Relaxed structures from a DFT study of these cases:
- a 2-atom Pd cluster on bare cubic TaN(100), distorted
- a single Pd adatom on bare cubic TaN(100), distorted
- a 3-atom Pd cluster on bare cubic TaN(100), distorted
- a 4-atom Pd cluster on bare cubic TaN(100), distorted
- a 5-atom Pd cluster on bare cubic TaN(100), distorted
- a 6-atom Pd cluster on bare cubic TaN(100), distorted

They can include metastable forms and reference structures, such as a clean host or a free molecule. Learned potentials proposed many of the starting structures, and made any amorphous part.

A slab (N48PdTa48), relaxed in PBEsol with the first 32 atoms held:
97
Lattice="12.4087 0 0 0 12.4087 0 0 0 23.4" pbc="T T F"
N 0 0 2
N 3.102 0 2
N 6.204 0 2
N 9.307 0 2
Ta 1.551 1.551 2
Ta 4.653 1.551 2
Ta 7.755 1.551 2
Ta 10.858 1.551 2
N 0 3.102 2
N 3.102 3.102 2
N 6.204 3.102 2
N 9.307 3.102 2
Ta 1.551 4.653 2
Ta 4.653 4.653 2
Ta 7.755 4.653 2
Ta 10.858 4.653 2
N 0 6.204 2
N 3.102 6.204 2
N 6.204 6.204 2
N 9.307 6.204 2
Ta 1.551 7.755 2
Ta 4.653 7.755 2
Ta 7.755 7.755 2
Ta 10.858 7.755 2
N 0 9.306 2
N 3.102 9.306 2
N 6.204 9.306 2
N 9.307 9.306 2
Ta 1.551 10.858 2
Ta 4.653 10.858 2
Ta 7.755 10.858 2
Ta 10.858 10.858 2
Ta 2.933 0 4.087
Ta 9.131 0 4.136
N 4.638 1.384 4.123
N 10.833 1.369 4.111
N 7.762 1.724 4.111
Ta 3.248 3.101 4.138
Ta 9.457 3.102 4.141
N 1.553 4.481 4.113
N 7.765 4.481 4.112
N 4.636 4.827 4.124
N 10.841 4.823 4.121
Ta 2.945 6.204 4.137
Ta 9.132 6.204 4.138
N 4.636 7.581 4.123
N 10.841 7.585 4.121
N 1.553 7.927 4.112
N 7.765 7.928 4.112
Ta 3.248 9.308 4.138
Ta 9.457 9.306 4.141
N 7.762 10.684 4.111
N 4.638 11.025 4.123
N 10.834 11.039 4.11
Ta 0.127 0 4.227
Ta 6.322 0 4.194
N 1.568 1.711 4.154
Ta 6.085 3.102 4.213
Ta 12.294 3.087 4.211
Ta 0.107 6.204 4.207
Ta 6.32 6.204 4.195
Ta 6.085 9.307 4.213
Ta 12.294 9.321 4.21
N 1.567 10.697 4.154
N 3.196 0 6.213
Ta 4.745 1.641 6.231
Ta 7.673 1.573 6.2
Ta 10.901 1.603 6.2
Ta 4.746 4.596 6.214
Ta 7.691 4.64 6.201
Ta 10.935 4.615 6.209
Ta 1.488 4.694 6.198
Ta 1.488 7.714 6.197
Ta 4.746 7.813 6.214
Ta 7.691 7.769 6.2
Ta 10.934 7.793 6.208
Ta 4.745 10.768 6.23
Ta 7.673 10.835 6.2
Ta 10.901 10.806 6.2
Ta 1.42 1.524 6.289
Ta 1.419 10.885 6.289
N 9.267 0 6.37
N 3.104 3.111 6.38
N 9.316 3.113 6.431
N 3.098 6.204 6.386
N 9.295 6.204 6.377
N 3.104 9.297 6.38
N 9.316 9.296 6.431
N 6.187 0 6.533
N 12.292 0 6.557
N 0.028 3.107 6.616
N 6.192 6.204 6.564
N 12.373 6.204 6.602
N 0.028 9.301 6.616
N 6.248 3.123 6.691
N 6.247 9.285 6.691
Pd 2.688 12.407 8.193

A slab (N48PdTa48), relaxed in PBEsol with the first 32 atoms held:
97
Lattice="12.4087 0 0 0 12.4087 0 0 0 23.4" pbc="T T F"
N 0 0 2
N 3.102 0 2
N 6.204 0 2
N 9.307 0 2
Ta 1.551 1.551 2
Ta 4.653 1.551 2
Ta 7.755 1.551 2
Ta 10.858 1.551 2
N 0 3.102 2
N 3.102 3.102 2
N 6.204 3.102 2
N 9.307 3.102 2
Ta 1.551 4.653 2
Ta 4.653 4.653 2
Ta 7.755 4.653 2
Ta 10.858 4.653 2
N 0 6.204 2
N 3.102 6.204 2
N 6.204 6.204 2
N 9.307 6.204 2
Ta 1.551 7.755 2
Ta 4.653 7.755 2
Ta 7.755 7.755 2
Ta 10.858 7.755 2
N 0 9.306 2
N 3.102 9.306 2
N 6.204 9.306 2
N 9.307 9.306 2
Ta 1.551 10.858 2
Ta 4.653 10.858 2
Ta 7.755 10.858 2
Ta 10.858 10.858 2
Ta 9.152 0.002 4.137
N 4.651 1.38 4.11
N 10.85 1.376 4.114
N 1.567 1.721 4.122
N 7.768 1.722 4.118
Ta 3.256 3.103 4.137
Ta 9.473 3.1 4.135
N 1.564 4.476 4.122
N 7.77 4.485 4.12
N 4.65 4.825 4.118
N 10.842 4.826 4.114
Ta 2.952 6.198 4.135
Ta 9.149 6.207 4.136
N 4.63 7.595 4.14
N 10.849 7.58 4.112
N 1.571 7.919 4.12
N 7.775 7.937 4.114
Ta 3.271 9.319 4.083
Ta 9.478 9.307 4.137
N 1.566 10.688 4.139
N 7.781 10.677 4.114
N 10.85 11.031 4.113
Ta 2.955 12.404 4.138
Ta 6.095 3.104 4.208
Ta 12.292 3.1 4.201
Ta 0.116 6.201 4.211
Ta 6.315 6.22 4.214
Ta 6.082 9.312 4.225
Ta 12.298 9.31 4.205
N 4.643 11.025 4.156
Ta 0.123 12.402 4.216
Ta 6.321 12.396 4.208
Ta 1.464 1.5 6.21
Ta 7.68 1.528 6.205
Ta 10.93 1.547 6.201
Ta 4.718 1.613 6.198
Ta 4.723 4.622 6.205
Ta 10.922 4.636 6.201
Ta 1.463 4.697 6.211
Ta 7.674 4.688 6.209
Ta 1.451 7.66 6.225
Ta 7.697 7.713 6.204
Ta 10.932 7.745 6.2
N 3.044 9.239 6.219
Ta 10.946 10.845 6.202
Ta 7.702 10.896 6.202
Ta 4.757 7.814 6.262
Ta 4.782 10.844 6.296
Ta 1.482 10.925 6.255
N 3.107 0.025 6.365
N 9.297 0.005 6.407
N 3.104 3.108 6.392
N 9.318 3.096 6.387
N 3.095 6.196 6.385
N 9.293 6.195 6.413
N 9.339 9.307 6.382
N 6.177 0.015 6.604
N 0.018 3.096 6.585
N 6.239 3.109 6.618
N 6.175 6.206 6.615
N 0.026 9.294 6.552
N 6.298 9.307 6.587
N 12.371 0.006 6.659
N 12.353 6.174 6.667
Pd 3.325 9.599 8.2

A slab (N48PdTa48, net moment 0.1 μB), relaxed in r2SCAN+rVV10 with the first 32 atoms held:
97
Lattice="12.4087 0 0 0 12.4087 0 0 0 23.4" pbc="T T F"
N 0 0 2
N 3.102 0 2
N 6.204 0 2
N 9.307 0 2
Ta 1.551 1.551 2
Ta 4.653 1.551 2
Ta 7.755 1.551 2
Ta 10.858 1.551 2
N 0 3.102 2
N 3.102 3.102 2
N 6.204 3.102 2
N 9.307 3.102 2
Ta 1.551 4.653 2
Ta 4.653 4.653 2
Ta 7.755 4.653 2
Ta 10.858 4.653 2
N 0 6.204 2
N 3.102 6.204 2
N 6.204 6.204 2
N 9.307 6.204 2
Ta 1.551 7.755 2
Ta 4.653 7.755 2
Ta 7.755 7.755 2
Ta 10.858 7.755 2
N 0 9.306 2
N 3.102 9.306 2
N 6.204 9.306 2
N 9.307 9.306 2
Ta 1.551 10.858 2
Ta 4.653 10.858 2
Ta 7.755 10.858 2
Ta 10.858 10.858 2
Ta 2.879 0.01 4.113
Ta 9.155 0.007 4.12
N 4.622 1.367 4.12
N 1.594 1.741 4.143
N 7.768 1.737 4.129
Ta 3.306 3.107 4.148
Ta 9.456 3.12 4.114
N 1.59 4.47 4.111
N 10.857 4.833 4.14
N 4.61 4.853 4.106
Ta 9.166 6.208 4.12
N 4.612 7.571 4.124
N 7.764 7.927 4.137
N 1.591 7.954 4.1
Ta 3.306 9.316 4.149
Ta 9.457 9.302 4.114
N 1.593 10.683 4.145
N 10.841 11.036 4.128
N 4.621 11.056 4.108
Ta 0.152 0.007 4.195
Ta 6.299 0.004 4.241
N 10.839 1.387 4.151
Ta 6.062 3.111 4.216
Ta 12.323 3.098 4.241
N 7.762 4.493 4.162
Ta 0.141 6.211 4.211
Ta 2.885 6.212 4.152
Ta 6.293 6.207 4.25
N 10.853 7.588 4.163
Ta 6.064 9.31 4.217
Ta 12.32 9.314 4.239
N 7.77 10.686 4.152
Ta 7.651 1.457 6.217
Ta 4.765 1.558 6.233
Ta 10.96 1.654 6.236
Ta 1.453 4.6 6.22
Ta 10.974 4.554 6.239
Ta 4.761 4.676 6.215
Ta 7.653 4.745 6.242
Ta 4.76 7.726 6.226
Ta 7.65 7.653 6.23
Ta 1.451 7.806 6.213
Ta 10.971 7.846 6.25
Ta 10.964 10.745 6.225
Ta 4.768 10.842 6.224
Ta 7.655 10.938 6.229
N 3.183 12.406 6.222
Ta 1.399 1.629 6.294
Ta 1.401 10.777 6.295
N 9.295 0 6.36
N 3.136 3.107 6.376
N 9.311 3.11 6.365
N 3.072 6.205 6.366
N 9.311 6.204 6.368
N 3.137 9.3 6.375
N 9.311 9.299 6.365
N 12.328 12.407 6.505
N 6.267 3.12 6.606
N 12.377 6.203 6.571
N 6.267 9.283 6.609
N 6.157 12.405 6.742
N 6.16 6.202 6.81
N 0.011 3.122 6.87
N 0.011 9.286 6.87
Pd 2.619 0.005 8.198

A slab (N48PdTa48), relaxed in RPBE with the first 32 atoms held:
97
Lattice="12.4087 0 0 0 12.4087 0 0 0 23.4" pbc="T T F"
N 0 0 2
N 3.102 0 2
N 6.204 0 2
N 9.307 0 2
Ta 1.551 1.551 2
Ta 4.653 1.551 2
Ta 7.755 1.551 2
Ta 10.858 1.551 2
N 0 3.102 2
N 3.102 3.102 2
N 6.204 3.102 2
N 9.307 3.102 2
Ta 1.551 4.653 2
Ta 4.653 4.653 2
Ta 7.755 4.653 2
Ta 10.858 4.653 2
N 0 6.204 2
N 3.102 6.204 2
N 6.204 6.204 2
N 9.307 6.204 2
Ta 1.551 7.755 2
Ta 4.653 7.755 2
Ta 7.755 7.755 2
Ta 10.858 7.755 2
N 0 9.306 2
N 3.102 9.306 2
N 6.204 9.306 2
N 9.307 9.306 2
Ta 1.551 10.858 2
Ta 4.653 10.858 2
Ta 7.755 10.858 2
Ta 10.858 10.858 2
Ta 2.925 0 4.132
Ta 9.169 0 4.177
N 4.635 1.378 4.169
N 10.844 1.392 4.172
N 1.579 1.71 4.186
N 7.762 1.713 4.171
Ta 3.267 3.099 4.203
Ta 9.439 3.108 4.169
N 1.575 4.483 4.152
N 7.76 4.498 4.179
N 4.625 4.823 4.162
N 10.856 4.808 4.188
Ta 2.924 6.204 4.199
Ta 9.182 6.204 4.176
N 4.625 7.585 4.162
N 10.856 7.6 4.188
N 1.575 7.925 4.151
N 7.76 7.91 4.178
Ta 3.267 9.31 4.203
Ta 9.439 9.3 4.169
N 1.579 10.698 4.186
N 7.762 10.695 4.171
N 4.635 11.03 4.169
N 10.844 11.017 4.172
Ta 0.128 0 4.251
Ta 6.293 0 4.287
Ta 6.082 3.1 4.276
Ta 12.333 3.092 4.279
Ta 0.119 6.204 4.267
Ta 6.288 6.204 4.28
Ta 6.081 9.308 4.276
Ta 12.333 9.316 4.279
N 3.125 0 6.314
Ta 7.668 1.492 6.306
Ta 4.739 1.57 6.338
Ta 10.959 1.649 6.316
Ta 1.466 4.598 6.31
Ta 10.967 4.569 6.334
Ta 4.748 4.671 6.316
Ta 7.664 4.724 6.317
Ta 4.748 7.737 6.316
Ta 7.664 7.684 6.316
Ta 1.466 7.81 6.31
Ta 10.967 7.839 6.333
Ta 4.739 10.838 6.338
Ta 10.959 10.759 6.316
Ta 7.668 10.916 6.306
Ta 1.444 1.611 6.389
Ta 1.444 10.797 6.389
N 9.306 0 6.453
N 3.135 3.114 6.502
N 9.302 3.108 6.472
N 3.077 6.204 6.472
N 9.316 6.204 6.464
N 3.135 9.295 6.502
N 9.302 9.3 6.472
N 12.354 0 6.621
N 6.25 3.117 6.75
N 12.392 6.204 6.684
N 6.249 9.292 6.75
N 6.177 0 6.818
N 6.176 6.204 6.907
N 0.009 3.117 6.984
N 0.009 9.292 6.983
Pd 2.768 12.407 8.403

A slab (N48Pd2Ta48), relaxed in PBEsol with the first 32 atoms held:
98
Lattice="12.4087 0 0 0 12.4087 0 0 0 23.4" pbc="T T F"
N 0 0 2
N 3.102 0 2
N 6.204 0 2
N 9.307 0 2
Ta 1.551 1.551 2
Ta 4.653 1.551 2
Ta 7.755 1.551 2
Ta 10.858 1.551 2
N 0 3.102 2
N 3.102 3.102 2
N 6.204 3.102 2
N 9.307 3.102 2
Ta 1.551 4.653 2
Ta 4.653 4.653 2
Ta 7.755 4.653 2
Ta 10.858 4.653 2
N 0 6.204 2
N 3.102 6.204 2
N 6.204 6.204 2
N 9.307 6.204 2
Ta 1.551 7.755 2
Ta 4.653 7.755 2
Ta 7.755 7.755 2
Ta 10.858 7.755 2
N 0 9.306 2
N 3.102 9.306 2
N 6.204 9.306 2
N 9.307 9.306 2
Ta 1.551 10.858 2
Ta 4.653 10.858 2
Ta 7.755 10.858 2
Ta 10.858 10.858 2
Ta 2.958 0.004 4.135
Ta 9.145 0 4.134
N 4.656 1.379 4.116
N 10.847 1.381 4.115
N 1.553 1.722 4.12
N 7.769 1.72 4.116
Ta 3.249 3.094 4.132
Ta 9.472 3.104 4.133
N 1.57 4.485 4.134
N 7.763 4.484 4.114
N 4.644 4.814 4.123
N 10.843 4.832 4.112
Ta 2.945 6.21 4.106
Ta 9.141 6.203 4.135
N 10.84 7.574 4.11
N 7.777 7.936 4.109
Ta 3.268 9.309 4.078
Ta 9.479 9.31 4.134
N 1.562 10.694 4.132
N 7.778 10.677 4.112
N 10.853 11.029 4.114
Ta 6.094 3.1 4.212
Ta 12.293 3.111 4.205
Ta 0.126 6.206 4.229
Ta 6.312 6.221 4.212
N 4.633 7.596 4.177
N 1.569 7.918 4.156
Ta 6.081 9.312 4.226
Ta 12.3 9.299 4.2
N 4.637 11.021 4.16
Ta 0.118 12.405 4.216
Ta 6.32 12.393 4.206
Ta 1.472 1.508 6.207
Ta 7.689 1.539 6.202
Ta 10.929 1.545 6.204
Ta 4.732 1.605 6.205
Ta 4.744 4.557 6.221
Ta 7.678 4.647 6.203
Ta 10.906 4.636 6.2
Ta 1.441 4.706 6.244
Ta 7.693 7.727 6.197
Ta 10.918 7.753 6.197
N 3.05 9.315 6.204
Ta 7.708 10.867 6.2
Ta 10.948 10.858 6.203
Ta 1.493 10.951 6.245
N 3.118 6.077 6.256
Ta 1.407 7.705 6.304
Ta 4.773 7.846 6.323
Ta 4.775 10.82 6.294
N 3.113 0.029 6.369
N 3.1 3.088 6.387
N 9.32 3.091 6.401
N 9.277 6.198 6.404
N 9.341 9.31 6.39
N 9.297 12.404 6.403
N 0.021 9.312 6.545
N 6.193 0.001 6.59
N 0.002 3.095 6.588
N 6.175 6.194 6.553
N 12.322 6.179 6.639
N 6.301 9.312 6.621
N 12.371 0.016 6.664
N 6.261 3.077 6.662
Pd 3.052 6.771 8.212
Pd 3.272 9.47 8.219

A slab (N48Pd2Ta48), relaxed in PBEsol with the first 32 atoms held:
98
Lattice="12.4087 0 0 0 12.4087 0 0 0 23.4" pbc="T T F"
N 0 0 2
N 3.102 0 2
N 6.204 0 2
N 9.307 0 2
Ta 1.551 1.551 2
Ta 4.653 1.551 2
Ta 7.755 1.551 2
Ta 10.858 1.551 2
N 0 3.102 2
N 3.102 3.102 2
N 6.204 3.102 2
N 9.307 3.102 2
Ta 1.551 4.653 2
Ta 4.653 4.653 2
Ta 7.755 4.653 2
Ta 10.858 4.653 2
N 0 6.204 2
N 3.102 6.204 2
N 6.204 6.204 2
N 9.307 6.204 2
Ta 1.551 7.755 2
Ta 4.653 7.755 2
Ta 7.755 7.755 2
Ta 10.858 7.755 2
N 0 9.306 2
N 3.102 9.306 2
N 6.204 9.306 2
N 9.307 9.306 2
Ta 1.551 10.858 2
Ta 4.653 10.858 2
Ta 7.755 10.858 2
Ta 10.858 10.858 2
Ta 0.168 0.003 4.134
N 4.658 1.384 4.144
N 10.866 1.377 4.117
N 1.53 1.729 4.12
N 7.739 1.708 4.122
Ta 6.028 3.102 4.057
Ta 12.238 3.102 4.135
N 1.53 4.475 4.119
N 7.739 4.497 4.122
N 4.658 4.82 4.144
N 10.866 4.827 4.116
Ta 0.168 6.201 4.134
Ta 6.35 6.213 4.133
N 4.647 7.593 4.118
N 10.872 7.577 4.114
N 1.538 7.923 4.113
N 7.751 7.925 4.12
Ta 6.063 9.306 4.133
Ta 12.245 9.306 4.134
N 1.538 10.69 4.113
N 7.751 10.688 4.12
N 4.648 11.02 4.118
N 10.872 11.036 4.114
Ta 6.35 12.4 4.133
Ta 2.982 0.018 4.215
Ta 9.182 0.007 4.226
Ta 3.223 3.102 4.249
Ta 9.401 3.102 4.225
Ta 2.982 6.186 4.215
Ta 9.182 6.197 4.227
Ta 3.208 9.306 4.214
Ta 9.429 9.306 4.199
N 6.233 3.102 6.125
Ta 1.625 1.547 6.21
Ta 10.771 1.577 6.207
Ta 10.771 4.628 6.207
Ta 1.625 4.657 6.21
Ta 7.84 7.728 6.209
Ta 1.628 7.767 6.202
Ta 4.572 7.831 6.21
Ta 10.784 7.774 6.202
Ta 1.628 10.846 6.202
Ta 4.572 10.782 6.21
Ta 10.784 10.839 6.202
Ta 7.84 10.885 6.209
Ta 7.795 1.493 6.293
Ta 4.6 1.625 6.321
Ta 4.6 4.578 6.321
Ta 7.796 4.711 6.293
N 6.2 6.283 6.342
N 6.199 12.329 6.342
N 0.02 0.004 6.381
N 12.377 3.102 6.401
N 0.02 6.2 6.381
N 6.208 9.306 6.402
N 12.391 9.306 6.403
N 3.05 3.102 6.65
N 9.262 3.102 6.564
N 3.132 6.207 6.56
N 9.347 6.214 6.629
N 9.296 9.306 6.61
N 3.133 12.405 6.56
N 9.347 12.399 6.629
N 3.058 9.306 6.675
Pd 6.176 1.802 8.438
Pd 6.176 4.401 8.438

A slab (N48Pd2Ta48, net moment 0.6 μB), relaxed in r2SCAN+rVV10 with the first 32 atoms held:
98
Lattice="12.4087 0 0 0 12.4087 0 0 0 23.4" pbc="T T F"
N 0 0 2
N 3.102 0 2
N 6.204 0 2
N 9.307 0 2
Ta 1.551 1.551 2
Ta 4.653 1.551 2
Ta 7.755 1.551 2
Ta 10.858 1.551 2
N 0 3.102 2
N 3.102 3.102 2
N 6.204 3.102 2
N 9.307 3.102 2
Ta 1.551 4.653 2
Ta 4.653 4.653 2
Ta 7.755 4.653 2
Ta 10.858 4.653 2
N 0 6.204 2
N 3.102 6.204 2
N 6.204 6.204 2
N 9.307 6.204 2
Ta 1.551 7.755 2
Ta 4.653 7.755 2
Ta 7.755 7.755 2
Ta 10.858 7.755 2
N 0 9.306 2
N 3.102 9.306 2
N 6.204 9.306 2
N 9.307 9.306 2
Ta 1.551 10.858 2
Ta 4.653 10.858 2
Ta 7.755 10.858 2
Ta 10.858 10.858 2
Ta 2.907 0.008 4.142
Ta 9.16 0.031 4.118
N 4.632 1.373 4.116
N 1.594 1.747 4.108
N 7.746 1.732 4.136
Ta 3.306 3.113 4.138
Ta 9.456 3.094 4.116
N 1.593 4.478 4.125
N 10.843 4.822 4.132
N 4.636 4.861 4.104
Ta 2.898 6.219 4.115
Ta 9.15 6.202 4.115
N 1.58 7.949 4.144
N 7.782 7.947 4.121
Ta 3.319 9.327 4.092
Ta 9.476 9.324 4.113
N 1.574 10.674 4.133
N 7.785 10.703 4.148
N 10.856 11.049 4.128
Ta 0.147 0.006 4.224
N 10.866 1.388 4.158
Ta 6.071 3.116 4.236
Ta 12.325 3.106 4.245
N 7.763 4.489 4.161
Ta 0.144 6.21 4.227
N 4.625 7.587 4.179
N 10.838 7.581 4.15
Ta 6.061 9.326 4.204
N 4.619 11.054 4.157
Ta 6.304 6.229 4.264
Ta 12.315 9.303 4.254
Ta 6.3 12.404 4.256
Ta 4.737 1.544 6.219
Ta 7.662 1.468 6.229
Ta 1.446 1.594 6.22
Ta 10.965 1.627 6.246
Ta 10.959 4.544 6.231
Ta 1.433 4.609 6.24
Ta 4.732 4.601 6.213
Ta 7.66 4.716 6.239
Ta 7.659 7.652 6.213
Ta 10.954 7.83 6.226
N 3.067 9.303 6.209
Ta 10.974 10.773 6.216
Ta 1.5 10.907 6.242
Ta 7.678 10.938 6.231
N 3.087 6.085 6.266
Ta 1.419 7.732 6.305
Ta 4.774 7.769 6.331
Ta 4.804 10.895 6.302
N 3.086 0.033 6.361
N 9.315 0 6.37
N 3.125 3.088 6.403
N 9.304 3.096 6.375
N 9.298 6.198 6.366
N 9.325 9.314 6.362
N 12.364 0.015 6.617
N 6.263 3.084 6.629
N 12.329 6.169 6.594
N 6.292 9.305 6.559
N 6.154 6.173 6.701
N 0.066 9.32 6.683
N 6.183 0.017 6.78
N 0.015 3.09 6.846
Pd 3.377 9.563 8.229
Pd 3.051 6.866 8.274

A slab (N48Pd2Ta48), relaxed in RPBE with the first 32 atoms held:
98
Lattice="12.4087 0 0 0 12.4087 0 0 0 23.4" pbc="T T F"
N 0 0 2
N 3.102 0 2
N 6.204 0 2
N 9.307 0 2
Ta 1.551 1.551 2
Ta 4.653 1.551 2
Ta 7.755 1.551 2
Ta 10.858 1.551 2
N 0 3.102 2
N 3.102 3.102 2
N 6.204 3.102 2
N 9.307 3.102 2
Ta 1.551 4.653 2
Ta 4.653 4.653 2
Ta 7.755 4.653 2
Ta 10.858 4.653 2
N 0 6.204 2
N 3.102 6.204 2
N 6.204 6.204 2
N 9.307 6.204 2
Ta 1.551 7.755 2
Ta 4.653 7.755 2
Ta 7.755 7.755 2
Ta 10.858 7.755 2
N 0 9.306 2
N 3.102 9.306 2
N 6.204 9.306 2
N 9.307 9.306 2
Ta 1.551 10.858 2
Ta 4.653 10.858 2
Ta 7.755 10.858 2
Ta 10.858 10.858 2
Ta 3.269 9.307 4.099
Ta 2.948 0 4.178
Ta 9.164 0.001 4.174
N 4.658 1.384 4.165
N 10.852 1.387 4.179
N 1.574 1.708 4.159
N 7.762 1.708 4.167
Ta 3.254 3.101 4.188
Ta 9.455 3.103 4.172
N 1.574 4.495 4.159
N 7.761 4.495 4.168
N 4.657 4.819 4.166
N 10.853 4.817 4.179
Ta 2.946 6.204 4.179
Ta 9.163 6.2 4.173
N 4.646 7.598 4.2
N 10.854 7.594 4.176
N 1.562 7.915 4.165
N 7.776 7.919 4.179
Ta 9.456 9.308 4.179
N 1.561 10.699 4.165
N 7.772 10.692 4.179
N 4.648 11.013 4.201
N 10.856 11.019 4.179
Ta 6.101 3.102 4.286
Ta 12.326 3.102 4.263
Ta 0.123 6.21 4.29
Ta 6.309 6.226 4.303
Ta 6.091 9.305 4.34
Ta 12.33 9.306 4.329
Ta 0.123 12.403 4.295
Ta 6.309 12.387 4.305
N 3.091 9.307 6.207
Ta 7.675 1.532 6.307
Ta 1.454 1.604 6.318
Ta 4.731 1.607 6.313
Ta 10.964 1.622 6.326
Ta 1.454 4.601 6.317
Ta 4.73 4.597 6.312
Ta 10.964 4.578 6.326
Ta 7.672 4.673 6.307
Ta 7.673 7.726 6.322
Ta 10.948 7.81 6.317
Ta 10.95 10.807 6.32
Ta 7.677 10.887 6.323
N 3.096 0.075 6.405
N 3.095 6.13 6.403
Ta 1.523 7.729 6.407
Ta 4.701 7.808 6.447
Ta 4.701 10.803 6.449
Ta 1.525 10.888 6.409
N 9.304 0.001 6.465
N 3.112 3.103 6.539
N 9.313 3.102 6.49
N 9.303 6.204 6.46
N 9.322 9.307 6.5
N 12.382 0.014 6.742
N 12.38 6.192 6.734
N 6.169 0.008 6.759
N 6.251 3.102 6.826
N 6.167 6.197 6.76
N 0.045 9.308 6.775
N 6.263 9.307 6.799
N 0.004 3.103 6.99
Pd 3.138 7.975 8.659
Pd 3.142 10.64 8.658

A slab (N48Pd3Ta48), relaxed in PBEsol with the first 32 atoms held:
99
Lattice="12.4087 0 0 0 12.4087 0 0 0 23.4" pbc="T T F"
N 0 0 2
N 3.102 0 2
N 6.204 0 2
N 9.307 0 2
Ta 1.551 1.551 2
Ta 4.653 1.551 2
Ta 7.755 1.551 2
Ta 10.858 1.551 2
N 0 3.102 2
N 3.102 3.102 2
N 6.204 3.102 2
N 9.307 3.102 2
Ta 1.551 4.653 2
Ta 4.653 4.653 2
Ta 7.755 4.653 2
Ta 10.858 4.653 2
N 0 6.204 2
N 3.102 6.204 2
N 6.204 6.204 2
N 9.307 6.204 2
Ta 1.551 7.755 2
Ta 4.653 7.755 2
Ta 7.755 7.755 2
Ta 10.858 7.755 2
N 0 9.306 2
N 3.102 9.306 2
N 6.204 9.306 2
N 9.307 9.306 2
Ta 1.551 10.858 2
Ta 4.653 10.858 2
Ta 7.755 10.858 2
Ta 10.858 10.858 2
Ta 0.162 0.003 4.146
Ta 6.392 0.001 4.064
N 4.67 1.391 4.143
N 10.867 1.375 4.105
N 1.554 1.731 4.106
N 7.753 1.711 4.148
Ta 6.046 3.094 4.132
Ta 12.256 3.103 4.148
N 1.534 4.482 4.112
N 7.746 4.484 4.123
N 4.678 4.826 4.117
N 10.861 4.818 4.114
Ta 0.143 6.207 4.142
Ta 6.359 6.213 4.143
N 4.661 7.584 4.112
N 10.854 7.592 4.117
N 1.553 7.921 4.116
N 7.758 7.932 4.117
Ta 12.264 9.295 4.143
N 1.553 10.688 4.111
N 7.743 10.69 4.129
N 4.669 11.021 4.12
N 10.888 11.027 4.109
Ta 3.002 0.003 4.197
Ta 3.238 3.104 4.202
Ta 9.418 3.084 4.215
Ta 2.987 6.198 4.193
Ta 9.183 6.203 4.203
Ta 3.237 9.315 4.208
Ta 6.054 9.311 4.157
Ta 9.42 9.327 4.213
Ta 9.188 12.394 4.202
N 6.186 12.389 6.127
Ta 1.579 1.543 6.197
Ta 10.832 1.603 6.2
Ta 4.562 4.642 6.22
Ta 10.804 4.641 6.206
Ta 1.603 4.689 6.201
Ta 7.84 4.726 6.221
Ta 1.612 7.735 6.207
Ta 7.827 7.717 6.208
Ta 4.585 7.783 6.204
Ta 10.81 7.779 6.209
Ta 10.819 10.82 6.206
Ta 1.599 10.872 6.204
Ta 4.533 1.539 6.335
N 6.202 3.213 6.312
Ta 4.611 10.825 6.283
Ta 7.831 10.906 6.323
Ta 7.845 1.425 6.356
N 12.405 3.123 6.436
N 0.007 6.213 6.426
N 6.209 6.215 6.408
N 0.004 9.299 6.428
N 6.205 9.305 6.401
N 0.014 12.405 6.417
N 9.429 12.404 6.544
N 3.05 3.117 6.575
N 9.282 3.1 6.556
N 3.105 6.218 6.613
N 9.359 6.223 6.618
N 3.069 9.3 6.602
N 9.293 9.304 6.597
N 3.047 12.4 6.572
Pd 6.185 2.332 8.252
Pd 4.79 12.38 8.489
Pd 7.43 12.315 8.573
